Calculated properties

formula, symmetry, system, theory, result
CaZn5O6, P3m1, -, GGA-PBEsol, volume 12.6 Å³ per atom
NiTa2Cl12, P-1, -1.2% uniaxial strain along [100], rVV10, "largest spin moment on one atom 1.471 μB; energy relative to the unstrained cell 0.431 meV/atom; uniaxial stress, positive in tension -0.497 GPa"